Calculated properties

According to DFT-HSE06, V_O defect in the interface region of Al2O3 on In0.5Ga0.5As(110) (2.5 Å into the amorphous Al2O3 from interface 2, the lower (110) face of In0.5Ga0.5As against Al2O3, at a site bonded to 3 Al) (remark: one site in one model; one charge is only metastable; includes a wider rearrangement of the stack; not converged with the cell's size; a lower structure may be missing; this method missed its lab check) has a (+2/+1) charge transition level above the VBM of In0.5Ga0.5As of 0.90 eV, a depth of the (+2/+1) level below the In0.5Ga0.5As conduction band minimum of -0.38 eV, a (+2/+1) charge transition level above the VBM of amorphous Al2O3 of 4.30 eV and a conduction band minimum of amorphous Al2O3 minus the (+2/+1) charge transition level of 1.14 eV.

According to HISS, Ga on As's site near the interface of pseudomorphic In0.5Ga0.5As on InP(001) (3.8 Å into the In0.5Ga0.5As from interface 1, at a site bonded to 2 Ga + 2 In) (remark: one site in one model; the same calculation in HSE06 missed its lab check) has a (+1/0) charge transition level above the VBM of In0.5Ga0.5As of 0.06 eV and a (0/-1) charge transition level above the VBM of In0.5Ga0.5As of 0.53 eV.